PET-OMat-S (machine-learned potential) predicts that AgSn5Sb4 (space group I4/mmm) has a stiffness matrix element C44 of 7.06 GPa and a polycrystalline Poisson's ratio ν (Hill average) of 0.344.

MACE-MPA-0 (machine-learned potential) gives BaLuMn2O6 (space group P4/mmm) a stiffness matrix element C44 of 81.18 GPa, a polycrystalline Poisson's ratio ν (Hill average) of 0.274, a longitudinal acoustic velocity (polycrystalline average) of 6.173 km/s, a transverse sound velocity v_t of the polycrystalline aggregate of 3.444 km/s and a Debye temperature from elastic wave velocities of 501.5 K.

MACE-MPA-0 (machine-learned potential) predicts that LaSc2ZnN (space group P4/mmm) has a stiffness matrix element C44 of 38.50 GPa, a polycrystalline Poisson's ratio ν (Hill average) of 0.278, a longitudinal acoustic velocity (polycrystalline average) of 5.290 km/s, a transverse sound velocity v_t of the polycrystalline aggregate of 2.934 km/s and a Debye temperature from elastic wave velocities of 357.8 K.

SevenNet-0 (machine-learned potential) gives Ba2ScAgO4 (space group P4/mmm) a stiffness matrix element C44 of 14.19 GPa, a polycrystalline Poisson's ratio ν (Hill average) of 0.315, a longitudinal acoustic velocity (polycrystalline average) of 4.640 km/s, a transverse sound velocity v_t of the polycrystalline aggregate of 2.411 km/s and a Debye temperature from elastic wave velocities of 303.4 K.

PET-OMat-S (machine-learned potential) gives Sr4AgAu2Bi (space group R-3m) a stiffness matrix element C44 of 16.29 GPa, a polycrystalline Poisson's ratio ν (Hill average) of 0.294, a longitudinal acoustic velocity (polycrystalline average) of 2.393 km/s, a transverse sound velocity v_t of the polycrystalline aggregate of 1.292 km/s and a Debye temperature from elastic wave velocities of 136.1 K.

GGA-PBEsol gives Li3Zn (space group Fm-3m) a stiffness matrix element C44 of 22.04 GPa and a polycrystalline Poisson's ratio ν (Hill average) of 0.334.

PET-MAD-S 1.6 (machine-learned potential) gives NbW4Si3C8 (space group P3m1) a stiffness matrix element C44 of 57.84 GPa, a polycrystalline Poisson's ratio ν (Hill average) of 0.335, a longitudinal acoustic velocity (polycrystalline average) of 6.169 km/s, a transverse sound velocity v_t of the polycrystalline aggregate of 3.072 km/s and a Debye temperature from elastic wave velocities of 449.3 K.

vdW-DF-C09 gives RuSn2 (space group Fm-3m) a stiffness matrix element C44 of 24.32 GPa, a polycrystalline Poisson's ratio ν (Hill average) of 0.390, a longitudinal acoustic velocity (polycrystalline average) of 4.136 km/s, a transverse sound velocity v_t of the polycrystalline aggregate of 1.758 km/s and a Debye temperature from elastic wave velocities of 212.4 K.

GGA-PBEsol predicts that Hf2VPt (space group P4/mmm) (remark: doubtful: differences from other cells or methods may come from unequal k-meshes, smearings or other settings) has a stiffness matrix element C44 of 77.09 GPa.

PET-OMat-S (machine-learned potential) gives V5WFe4 (space group P4/mmm) a stiffness matrix element C44 of 69.78 GPa, a polycrystalline Poisson's ratio ν (Hill average) of 0.346, a longitudinal acoustic velocity (polycrystalline average) of 5.782 km/s, a transverse sound velocity v_t of the polycrystalline aggregate of 2.805 km/s and a Debye temperature from elastic wave velocities of 404.0 K.

PET-MAD-S 1.6 (machine-learned potential) gives La2Rh3Hg (space group R-3m) a stiffness matrix element C44 of 29.80 GPa, a polycrystalline Poisson's ratio ν (Hill average) of 0.343, a longitudinal acoustic velocity (polycrystalline average) of 3.939 km/s, a transverse sound velocity v_t of the polycrystalline aggregate of 1.927 km/s and a Debye temperature from elastic wave velocities of 236.9 K.

PET-OMat-S (machine-learned potential) predicts that RbIrS2 (space group P63/mmc) has a stiffness matrix element C44 of 28.48 GPa, a polycrystalline Poisson's ratio ν (Hill average) of 0.265, a longitudinal acoustic velocity (polycrystalline average) of 4.104 km/s, a transverse sound velocity v_t of the polycrystalline aggregate of 2.319 km/s and a Debye temperature from elastic wave velocities of 276.2 K.

PET-OMAD-S (machine-learned potential) predicts that Hf2AlN (space group R3m) has a stiffness matrix element C44 of 92.19 GPa, a polycrystalline Poisson's ratio ν (Hill average) of 0.255, a longitudinal acoustic velocity (polycrystalline average) of 4.967 km/s, a transverse sound velocity v_t of the polycrystalline aggregate of 2.849 km/s and a Debye temperature from elastic wave velocities of 377.9 K.

r²SCAN predicts that KBaAs (space group P-62m) (in the unit cell of KBaSb) has a stiffness matrix element C44 of 5.29 GPa.

PET-OMat-S (machine-learned potential) gives Cd2Hg5S4Se3 (space group R3m) a stiffness matrix element C44 of 13.52 GPa, a polycrystalline Poisson's ratio ν (Hill average) of 0.347, a longitudinal acoustic velocity (polycrystalline average) of 3.174 km/s, a transverse sound velocity v_t of the polycrystalline aggregate of 1.538 km/s and a Debye temperature from elastic wave velocities of 168.8 K.

MACE-MPA-0 (machine-learned potential) predicts that Y5FeAg4 (space group P4/mmm) has a stiffness matrix element C44 of 33.32 GPa, a polycrystalline Poisson's ratio ν (Hill average) of 0.290, a longitudinal acoustic velocity (polycrystalline average) of 3.991 km/s, a transverse sound velocity v_t of the polycrystalline aggregate of 2.171 km/s and a Debye temperature from elastic wave velocities of 251.7 K.

PET-OMat-S (machine-learned potential) predicts that Y2Co2O5 (space group P42/m) has a stiffness matrix element C44 of 25.05 GPa, a polycrystalline Poisson's ratio ν (Hill average) of 0.316, a longitudinal acoustic velocity (polycrystalline average) of 5.375 km/s, a transverse sound velocity v_t of the polycrystalline aggregate of 2.786 km/s and a Debye temperature from elastic wave velocities of 408.0 K.

PET-MAD-S 1.6 (machine-learned potential) predicts that GaAlPSb (space group P3m1) has a stiffness matrix element C44 of 29.34 GPa, a polycrystalline Poisson's ratio ν (Hill average) of 0.263, an empirically estimated Vickers hardness of 5.090 GPa, a longitudinal acoustic velocity (polycrystalline average) of 5.004 km/s, a transverse sound velocity v_t of the polycrystalline aggregate of 2.840 km/s and a Debye temperature from elastic wave velocities of 322.4 K.

SevenNet-l3i5 (machine-learned potential) predicts that Cs2TaBr4I2 (space group I4/mmm) has a stiffness matrix element C44 of 4.11 GPa, a polycrystalline Poisson's ratio ν (Hill average) of 0.326, a longitudinal acoustic velocity (polycrystalline average) of 1.653 km/s, a transverse sound velocity v_t of the polycrystalline aggregate of 0.840 km/s and a Debye temperature from elastic wave velocities of 81.07 K.

PET-MAD-S 1.6 (machine-learned potential) predicts that ZrMoCN (space group R3m) has a stiffness matrix element C44 of 143.9 GPa, a polycrystalline Poisson's ratio ν (Hill average) of 0.303, a longitudinal acoustic velocity (polycrystalline average) of 7.378 km/s, a transverse sound velocity v_t of the polycrystalline aggregate of 3.921 km/s and a Debye temperature from elastic wave velocities of 580.8 K.

MACE-MPA-0 (machine-learned potential) gives NpCuAsO (space group P4/nmm) a stiffness matrix element C44 of 52.58 GPa, a polycrystalline Poisson's ratio ν (Hill average) of 0.296, a longitudinal acoustic velocity (polycrystalline average) of 3.896 km/s, a transverse sound velocity v_t of the polycrystalline aggregate of 2.097 km/s and a Debye temperature from elastic wave velocities of 277.8 K.

SevenNet-l3i5 (machine-learned potential) predicts that Au5Cd (space group P-62m) has a stiffness matrix element C44 of 9.30 GPa, a polycrystalline Poisson's ratio ν (Hill average) of 0.453, a longitudinal acoustic velocity (polycrystalline average) of 2.857 km/s, a transverse sound velocity v_t of the polycrystalline aggregate of 0.842 km/s and a Debye temperature from elastic wave velocities of 107.9 K.

PET-OMat-S (machine-learned potential) predicts that LaIrH6 (space group R-3m) has a stiffness matrix element C44 of 25.63 GPa, a highest Γ-point phonon frequency of the simulation cell of 2097 1/cm, a polycrystalline Poisson's ratio ν (Hill average) of 0.270, a longitudinal acoustic velocity (polycrystalline average) of 3.896 km/s, a transverse sound velocity v_t of the polycrystalline aggregate of 2.187 km/s and a Debye temperature from elastic wave velocities of 343.1 K.

BEEF-vdW predicts that Rb2NaBi (space group P63/mmc) (on the lattice of K2NaBi) has a stiffness matrix element C44 of 7.07 GPa, a polycrystalline Poisson's ratio ν (Hill average) of 0.272, a longitudinal acoustic velocity (polycrystalline average) of 2.614 km/s, a transverse sound velocity v_t of the polycrystalline aggregate of 1.464 km/s and a Debye temperature from elastic wave velocities of 139.2 K.